r2SCAN+rVV10 run on K2Cd3SnP4 [Cm] finished: plasma energy = 0.49 eV, Fermi-surface rms average of vF = 2.66 ×10⁵ m/s, ρλ = 616 ×10⁻¹⁶ Ω m², lowest free-carrier plasma energy = 0.12 eV, ωp,max = 0.64 eV, ρ × λ (best axis) = 374 ×10⁻¹⁶ Ω m²